Q: What does HSE06 on r2SCAN+rVV10 geometries give for lutetium and niobium co-doped tetragonal-phase HfO2 (P42/nmc), at 6.25% and 6.25% of cation sites, respectively (cell and ions relaxed to zero stress, single Hf28Lu2Nb2O64 SQS cell) (remark: not checked against measurements)?
A: The calculated energy gap (counting any defect levels) is 4.9 eV.

Q: What does LDA give for tetragonal (P42/nmc) HfO2 with Sc on 6.25% of the cation sites and F on 3.12% of the anion sites (stress-free, one quasi-random Hf30Sc2O62F2 cell) (remark: not checked against measurements)?
A: The calculated energy gap (counting any defect levels) is 4.5 eV.

Task: estimate the HSE06 on r2SCAN+rVV10 geometries result for o-ZrO2 (Pca2₁, polar) with 1.56% of O sites vacant and uncompensated ((001) film, biaxial misfit strain +2%, Zr32O63 computational cell) (remark: not checked against measurements).
Answer: calculated energy gap (counting any defect levels) 2.2 eV

Task: estimate the HSE06 on r2SCAN+rVV10 geometries result for TiO2 in the rutile structure ((001)-oriented film under +3% biaxial strain, space group I-4) (remark: not checked against measurements).
Answer: calculated energy gap 3.5 eV

Task: estimate the LDA result for the rock-salt phase of AlN containing 4.17 at.% Ti (cation basis) and 4.17 at.% C (anion basis) (cell and ions relaxed to zero stress, single Al46Ti2C2N46 SQS cell) (remark: the same calculation in HSE06 missed its lab check).
Answer: calculated energy gap (counting any defect levels) 1.9 eV

Task: estimate the HSE06 on r2SCAN+rVV10 geometries result for α-PbO2-type TiO2 with 4 Ta for Ti and 1 Ti vacancy in 16 formula units (stress-free C2 structure, lowest-energy arrangement identified) (remark: not checked against measurements; the α-PbO2-type cell's phonons weren't tested).
Answer: calculated energy gap 4.3 eV

Task: estimate the PBEsol result for polar orthorhombic (Pca21) Hf0.5Zr0.5O2 with Si on 6.25% of the cation sites ((001) film at -3% biaxial strain, one quasi-random Hf15Zr15Si2O64 cell) (remark: not checked against measurements).
Answer: calculated energy gap (counting any defect levels) 3.9 eV

Task: estimate the HSE06 on r2SCAN+rVV10 geometries result for perovskite-type SrTiO3 co-doped on the Ti sublattice with 1 Y and 1 Nb per 8 formula units (stress-free P1 structure, lowest-energy arrangement identified) (remark: not checked against measurements).
Answer: calculated energy gap 3.7 eV